DFT results

binary-encounter-Bethe (BEB) theory on Hartree-Fock orbitals with an ωB97M-V threshold run on gaseous NiPr2, name: diisopropylaminyl radical (remark: not checked against measurements) finished: total electron-impact ionization cross section at 70 eV = 17.5 Å², total electron-impact ionization cross section at 100 eV = 17.2 Å², total electron-impact ionization cross section at 200 eV = 13.7 Å², total electron-impact ionization cross section at 500 eV = 8.07 Å², total electron-impact ionization cross section at 1000 eV = 4.90 Å²
binary-encounter-Bethe (BEB) theory on Hartree-Fock orbitals with an ωB97M-V threshold run on gaseous RuH3, name: ruthenium trihydride (remark: not checked against measurements; Hartree-Fock's electronic state may differ from DFT's) finished: total electron-impact ionization cross section at 70 eV = 7.11 Å², total electron-impact ionization cross section at 100 eV = 6.85 Å², total electron-impact ionization cross section at 200 eV = 5.45 Å², total electron-impact ionization cross section at 500 eV = 3.23 Å², total electron-impact ionization cross section at 1000 eV = 1.97 Å²
binary-encounter-Bethe (BEB) theory on Hartree-Fock orbitals with an ωB97M-V threshold run on gaseous Si(nPr)Cl, name: chloro(propyl)silicon (remark: not checked against measurements) finished: total electron-impact ionization cross section at 70 eV = 14.6 Å², total electron-impact ionization cross section at 100 eV = 13.9 Å², total electron-impact ionization cross section at 200 eV = 10.7 Å², total electron-impact ionization cross section at 500 eV = 6.14 Å², total electron-impact ionization cross section at 1000 eV = 3.68 Å²
binary-encounter-Bethe (BEB) theory on Hartree-Fock orbitals with an ωB97M-V threshold run on gaseous SeI3, name: selenium triiodide (remark: not checked against measurements) finished: total electron-impact ionization cross section at 70 eV = 19.1 Å², total electron-impact ionization cross section at 100 eV = 17.4 Å², total electron-impact ionization cross section at 200 eV = 12.5 Å², total electron-impact ionization cross section at 500 eV = 6.83 Å², total electron-impact ionization cross section at 1000 eV = 4.01 Å²